Simulation summary

## surface step CH3C(CH2)C(CH2)(CH3)O* + O* → CH3C(CH2)(O)C(CH2)CH2* + OH* on the (10-11) face of ruthenium
optB88-vdW//rev-vdW-DF2 results
remark: not checked against measurements
reaction energy at infinite separation of the adsorbed species: 0.18 eV